First-principles data

[DD-PBE0 on HSE06 geometries] alpha-quartz SiO₂ (P3₂21), defect pair of a S substitutional on O and a Ge substitutional on Si (SO–GeSi), charge +1, spin 1/2, about C1 symmetry, nucleus: S with 1 Si at 2.18 Å and 1 Ge at 2.25 Å, part of the defect and with the most spin (remark: the isotropic part lacks core polarization): ³³S Fermi contact hyperfine coupling = 31.3 MHz, b(³³S) [A∥ = a + 2b] = 86.2 MHz